We ran r²SCAN+U and HSE06 on 2H-AgFeO₂ and found that its band center of the strongest IR absorption is 329 cm⁻¹, its intensity of the strongest IR band is 2054 km/mol, its combined IR intensity of all vibrational modes is 2843 km/mol and its highest infrared-active longitudinal optical mode frequency is 651 cm⁻¹.
We ran r²SCAN+rVV10 and r²SCAN on Sn₃O₄ (P2₁/c) and found that its band center of the strongest IR absorption is 454 cm⁻¹, its intensity of the strongest IR band is 1920 km/mol, its combined IR intensity of all vibrational modes is 6017 km/mol and its highest infrared-active longitudinal optical mode frequency is 684 cm⁻¹.
We ran r²SCAN and HSE06 on Ba₄IrO₆ (R3̄c) and found that its band center of the strongest IR absorption is 402 cm⁻¹, its intensity of the strongest IR band is 2576 km/mol, its combined IR intensity of all vibrational modes is 7535 km/mol and its highest infrared-active longitudinal optical mode frequency is 534 cm⁻¹.
When CuZn3O(PO4)2 (C2/m) is calculated with r²SCAN and HSE06, the band center of the strongest IR absorption is 955 cm⁻¹, the intensity of the strongest IR band is 1512 km/mol, the combined IR intensity of all vibrational modes is 10144 km/mol and the highest infrared-active longitudinal optical mode frequency is 1211 cm⁻¹.
We ran DFT (r2SCAN) on Ca₂Ag₃TaO₆ (C2/m) and found that its band center of the strongest IR absorption is 530 cm⁻¹, its intensity of the strongest IR band is 3570 km/mol, its combined IR intensity of all vibrational modes is 9076 km/mol and its highest infrared-active longitudinal optical mode frequency is 693 cm⁻¹.
When LiGaSiO₄ (Pna2₁) is calculated with DFT (r2SCAN), the band center of the strongest IR absorption is 908 cm⁻¹, the intensity of the strongest IR band is 522 km/mol, the combined IR intensity of all vibrational modes is 4124 km/mol and the highest infrared-active longitudinal optical mode frequency is 1062 cm⁻¹.
When Mn₂ZrF₈ (I4̄) is calculated with r²SCAN+U and HSE06, the band center of the strongest IR absorption is 500 cm⁻¹, the intensity of the strongest IR band is 1370 km/mol, the combined IR intensity of all vibrational modes is 3685 km/mol and the highest infrared-active longitudinal optical mode frequency is 625 cm⁻¹.
We ran DFT (r2SCAN) on Y₃NbO₇ (P1̄) and found that its band center of the strongest IR absorption is 388 cm⁻¹, its intensity of the strongest IR band is 1124 km/mol, its combined IR intensity of all vibrational modes is 13836 km/mol and its highest infrared-active longitudinal optical mode frequency is 752 cm⁻¹.
We ran DFT (r2SCAN) on tetragonal YOF (P4/nmm) and found that its band center of the strongest IR absorption is 359 cm⁻¹, its intensity of the strongest IR band is 1138 km/mol, its combined IR intensity of all vibrational modes is 1753 km/mol and its highest infrared-active longitudinal optical mode frequency is 607 cm⁻¹.
When Co₃Al₂Si₃O₁₂ garnet is calculated with r²SCAN+U and HSE06, the band center of the strongest IR absorption is 873 cm⁻¹, the intensity of the strongest IR band is 3736 km/mol, the combined IR intensity of all vibrational modes is 14992 km/mol and the highest infrared-active longitudinal optical mode frequency is 1036 cm⁻¹.
We ran DFT (r2SCAN) on CuBS₂ (P2₁) and found that its band center of the strongest IR absorption is 839 cm⁻¹, its intensity of the strongest IR band is 890 km/mol, its combined IR intensity of all vibrational modes is 1627 km/mol and its highest infrared-active longitudinal optical mode frequency is 902 cm⁻¹.
We ran DFT (r2SCAN) on Al5As2PSe3 (Pmm2) and found that its band center of the strongest IR absorption is 354 cm⁻¹, its intensity of the strongest IR band is 655 km/mol, its combined IR intensity of all vibrational modes is 4214 km/mol and its highest infrared-active longitudinal optical mode frequency is 457 cm⁻¹.
We ran r²SCAN+rVV10 and r²SCAN on Ba₃SnP₃ (P2₁/c) and found that its band center of the strongest IR absorption is 293 cm⁻¹, its intensity of the strongest IR band is 704 km/mol, its combined IR intensity of all vibrational modes is 4188 km/mol and its highest infrared-active longitudinal optical mode frequency is 339 cm⁻¹.
When Ca3Ta2O8 (Cmce) is calculated with DFT (r2SCAN), the band center of the strongest IR absorption is 715 cm⁻¹, the intensity of the strongest IR band is 1778 km/mol, the combined IR intensity of all vibrational modes is 8992 km/mol and the highest infrared-active longitudinal optical mode frequency is 871 cm⁻¹.
We ran DFT (r2SCAN) on BaSrPdF₆ (Aea2) and found that its band center of the strongest IR absorption is 285 cm⁻¹, its intensity of the strongest IR band is 361 km/mol, its combined IR intensity of all vibrational modes is 1883 km/mol and its highest infrared-active longitudinal optical mode frequency is 566 cm⁻¹.
When tungstenite (WS₂) (P6₃/mmc) is calculated with r²SCAN+rVV10 and r²SCAN, the band center of the strongest IR absorption is 355 cm⁻¹, the intensity of the strongest IR band is 6.12 km/mol, the combined IR intensity of all vibrational modes is 7.27 km/mol and the highest infrared-active longitudinal optical mode frequency is 439 cm⁻¹.